Calculated properties

When tetragonal NiPdSn₂ [P4mm, tetragonal] is calculated with vdW-DF2, the D(E) averaged from about 0.4 eV below to about 0.4 eV above EF is 0.482 states/eV per atom. When SbU (Fm-3m) is measured, the formation enthalpy is -138.5 kJ/mol (298.15 K, direct reaction calorimetry). When NaCl-type SbU is calculated with rMS-RPBEl (remark: doubtful: it includes the strain energy of another functional's geometry), the heat of formation is 0.05 eV atom⁻¹. When Cd substituting for Bi in tetradymite-type Bi2Te2Se [R-3m] (1 in 14) is calculated with rVV10, the energy of substitution is 0.50 eV. We ran PBEsol on Cl substituting for F in cubic Rb2TiF6 [Fm-3m] (1 in 24) and found that its unit-cell parameter a is 8.686 Å, its average distance from the dopant atom to the nearest neighboring atom is 2.380 Å and its change in average atomic volume is 3.244 %.